First-principles data

| formula | system | theory | remark | ΔΦ$_e$, positive for increasing effective work function [eV] |
|---|---|---|---|---|
| F_N substitutional defect in the TiN(001)/m-HfO$_2$(010)/TiN(001) heterostructure with 7.5 O/nm² in excess | site in the electrode's interface layer (interface 1), CN(Ti) = 5, 9.4×10¹³ cm⁻² | LAK | one site in one model; includes a wider rearrangement of the stack; only its sign was checked against measurements | 0.07 |
| substitutional Al_Ti in the a-ZrO$_2$-based stack between TiN(001) electrodes, O excess 5.2 nm⁻² | electrode plane in contact with the oxide, interface 1, first shell of 5 N + 1 O, defect coverage 8.6×10¹³ cm⁻² | r2SCAN | one site in one model; another form of the defect shifts it differently; only its sign was checked against measurements | 0.04 |